compound  space group  case  theory  remark  work function Φ [eV]
NaCu4Sb2  R-3m  (11-20) surface, 4.3 Å film  DFT-r2SCAN  doubtful  4.2
(100)-oriented FeSbAs surface  Pmn2<sub>1</sub>  4.6 Å film  PBEsol+U  doubtful  4.7
(110)-oriented Al<sub>2</sub>Ru surface  Fm-3m  6.1 Å film  optB88-vdW  -  4.7
(100)-oriented TiIrSi<sub>2</sub> surface  Pmn2<sub>1</sub>  3.9 Å film  PW91  -  4.6
(001)-oriented B20 RhGe surface  -  7.3 Å film  DFT-r2SCAN  -  4.6
(11-20)-oriented HfTaC<sub>2</sub> surface  R-3m  4.8 Å film  DFT-PBEsol  -  3.9
(100)-oriented KIn<sub>2</sub>Ga<sub>2</sub> surface  I4/mmm  9.2 Å film  DFT-PBE  -  3.5
L12 LaPb3  Pm-3m  (111) surface, 11.5 Å film  RPBE  -  3.3
(11-20)-oriented PdNiBiSb surface  P3m1  4.1 Å film  DFT-PBE  -  4.0
LaRhSi3  I4mm  (100) surface, 6.4 Å film  DFT-PBEsol  -  3.8
ZrTe<sub>2</sub>  P-3m1  ultrathin sheet, 2 layers  DFT (LDA)  -  5.1
(010)-oriented ordered Sn<sub>0.5</sub>Ge<sub>0.5</sub> surface  Imm2  19.7 Å film, hydrogen-capped  DFT-PBEsol  doubtful  4.2